DFT-r2SCAN predicts that TiIrZn (space group P-3m1) has a V/N of 15 A^3/atom. r2SCAN+rVV10 gives TiSnS3 (space group P21/m) a Drude plasma energy ħΩ_p of 1.13 eV, an rms band velocity at the Fermi level of 2.22 ×10⁵ m/s, a ρλ of 101 ×10⁻¹⁶ Ω m², a lowest plasma frequency ωp of 0.73 eV, a maximum plasma frequency of 1.35 eV and a ρλ product along the best axis of 76.2 ×10⁻¹⁶ Ω m². r2SCAN+U shifted to the HSE06 gap gives CaMoO3 (space group P21/c) a RI (long-wavelength limit) of 2.49, a clamped-ion dielectric permittivity ε(∞) of 6.19, a long-wavelength refractive-index anisotropy of 0.359, a 589 nm birefringence of 0.580, a direct absorption onset at α = 1 μm⁻¹ of 1.64 eV and a theoretical excess of the optical onset over the energy gap of 0.26 eV. DFT-r2SCAN predicts that NbW6Mo (space group P4/mmm) has a mean Bader atomic volume of niobium of 13.3 Å³, a mean Bader atomic volume of tungsten of 16.8 Å³ and a mean Bader atomic volume of molybdenum of 14.8 Å³. r2SCAN+rVV10 predicts that C16H12F16I2N2 (space group P-1) has a n(C 2p) per atom summed over filled states of 2.3, an occupied C 2p band center relative to the valence band maximum of -5.07 eV, a n(H 1s) per atom summed over filled states of 0.7, an occupied H 1s band center relative to the valence band maximum of -3.98 eV, a n(N 2p) per atom summed over filled states of 3.6 and an occupied N 2p band center relative to the valence band maximum of -2.29 eV. DFT-r2SCAN predicts that InSiO3 (space group P-31m) has an electron effective mass of 0.38 m0. r2SCAN+rVV10 predicts that Li3PaI7 (space group Cm) has a theoretical min. direct gap of 1.13 eV and a theoretical fundamental gap including spin–orbit effects of 0.94 eV. DFT-r2SCAN predicts that Ti2CoIr (space group P4/mmm) has a bulk modulus of 204 GPa. DFT-r2SCAN gives BaYPt2 (space group P4/mmm) a minimum Y–Pt interatomic distance of 2.96 Å and a minimum Ba–Pt interatomic distance of 3.40 Å. DFT-r2SCAN gives MgRh2Bi2 (space group Pmmn) a V/N of 21 A^3/atom. DFT-r2SCAN predicts that Mg4NbPd5 (space group P4/mmm) has an average interband contribution to Im(ε) in the 800–2500 nm range of 41. DFT-r2SCAN gives Na3PuV2Se6 (space group C2/m) an occupied Se 4p band center relative to the valence band maximum of -2.76 eV. DFT-r2SCAN gives BaCa2Ag2 (space group P21/m) a visible light transmission (VLT) through a 10 nm film of 50 %, a hyperbolic bandwidth of 0.00 eV and an average interband contribution to Im(ε) in the 800–2500 nm range of 31. r2SCAN+U shifted to the HSE06 gap gives ThUO4 (space group R-3m) a theoretical excess of the optical onset over the energy gap of 0.04 eV, a direct absorption onset at α = 10 μm⁻¹ of 5.41 eV, a coefficient of direct absorption for 589 nm light of 0.00 per μm and a photovoltaic efficiency limit of a 0.5 μm film from direct optical transitions of 8.9 %. DFT-HSE06 predicts that β-Y2Si2O7 has a theoretical min. direct gap of 6.60 eV and a theoretical fundamental gap including spin–orbit effects of 6.61 eV. r2SCAN+rVV10 predicts that K2HfBr2Cl4 (space group C2/m) has a minimum Hf–Cl interatomic distance of 2.45 Å, a minimum Hf–Br interatomic distance of 2.62 Å and a minimum K–Cl interatomic distance of 3.26 Å.